Computed values

| compound | symmetry | method | result |
|---|---|---|---|
| Ti3CrCo2 | P4/mmm, tetragonal | r2SCAN meta-GGA | net magnetic moment 0.03 μB per atom |
| C6H9FO4 | P212121, orthorhombic | r²SCAN+SOC | valence spin splitting 0.00 meV; conduction spin splitting 0.00 meV |
| CaWO4 | P2/c, monoclinic | r²SCAN+SOC | valence spin splitting 0.00 meV; valence spin splitting coefficient α 0.00 eV Å; conduction spin splitting 0.00 meV; conduction spin splitting coefficient α 0.00 eV Å |
| Li4SnO4 | Cmcm, orthorhombic | r2SCAN meta-GGA | mean electron effective mass 0.55 electron masses |
| NaSr3Cl7 | Cmcm, orthorhombic | r²SCAN+rVV10 | energy above hull 63 meV/atom; cohesive energy 4.19 eV/atom; density 2.80 g/cm³ |
| PbMnIn2Br6 | P21/c | r²SCAN+U+rVV10 | volume 31.4 Å³ per atom |
| ZrFeGa | Imma, orthorhombic | r2SCAN meta-GGA | mean interband ε2 from 800 to 2500 nm 36 |
| K2PuCl4F2 | C2/m, monoclinic | r²SCAN+rVV10 | mean electron effective mass 27.00 electron masses |
| RbTiSeS2 | P-1, triclinic | r²SCAN+rVV10 | mean Bader basin volume (Rb) 27.6 Å³; mean Bader basin volume (Ti) 9.8 Å³; mean Bader basin volume (Se) 32.4 Å³; mean Bader basin volume (S) 31.3 Å³ |
| La3Ga8Al3 | Immm, orthorhombic | r2SCAN meta-GGA | elastic constant (C11) 128 GPa; elastic constant (C12) 50.9 GPa; elastic constant (C13) 55.6 GPa; elastic constant (C22) 116 GPa; elastic constant (C23) 46.9 GPa; elastic constant (C33) 113 GPa |
| MgHF | Pmn21, orthorhombic | r²SCAN+SOC | r2SCAN gap with the coupling 5.44 eV |
| TiNbPd6 | P4/mmm, tetragonal | r2SCAN meta-GGA | formation energy -0.48 eV per atom |
| KMnCrCl5 | C2/c, monoclinic | r²SCAN+U+rVV10 | magnetisation 0.056 T |
| Ag6AuGa | P4/mmm, tetragonal | r2SCAN meta-GGA | electrons per atom (filled shells, Ga 4p) 2.6; band centre from the Fermi level (filled shells, Ga 4p) -3.31 eV |
| NaInS2 | R-3m, rhombohedral | r2SCAN meta-GGA | electron density of states mass 0.95 m_e; effective density of conduction states at 300 K 2.3e+19 per cm³; distance to the next conduction band 2.52 eV; hole mass 0.96 m_e; hole density of states mass 5.5 m_e; effective density of valence states at 300 K 3.2e+20 per cm³ |
| NbWAl6 | P4/mmm | r2SCAN meta-GGA | mean interband ε2 from 800 to 2500 nm 14 |